DFT results

* Ru(0001) (bare) vs. AlN(0001) (top Al sites: 3/4 NH2, 1/4 NH3), initial uptake of tricarbonyl(trimethylenemethane)ruthenium after the inhibitor acetic acid (100 Pa; a full layer wherever it stays), 10 Pa precursor partial pressure: transition-state theory on optB88-vdW//r2SCAN+rVV10 (no better than guessing on published processes) (remark: r2SCAN+rVV10 missed its lab check on sticking probabilities; first steps on ideal surfaces, not a film's selectivity; this approach missed its lab check on selectivity; uptake on AlN may be too low; uptake on Ru(0001) is rough) log10 of the ratio of the uptake rate on Ru(0001) to that on AlN at 150 °C -9.7, log10 of the ratio of the uptake rate on Ru(0001) to that on AlN at 250 °C -8.1, log10 of the ratio of the uptake rate on Ru(0001) to that on AlN at 350 °C -7.0